Calculated properties

a-SiO2 surface with an areal OH density of 4.1 × 10¹⁴ cm⁻², reaction O-H* + SiH2Me2 → O-SiHMe2* + H2 (first ligand exchange), 1.45 nm² cell | HSE06-D3(BJ)//r2SCAN+rVV10 (remark: r2SCAN+rVV10 missed its lab check on barriers; one patch of a glass that a learned potential made) | ΔE‡ relative to the adsorbed reactants 1.68 eV | E_TS relative to the separated reactants 0.96 eV | reverse activation energy relative to the adsorbed products 2.26 eV | overall activation energy (maximum energy increase from any state to any later state, including desorption) 1.68 eV